First-principles data

Q: What does SevenNet-0+D3(BJ) (machine-learned potential) give for TaScLa₂O₇ (space group Cmmm, no. 65)?
A: The lowest zone-center optical phonon frequency (negative if imaginary) is -225.7 cm⁻¹.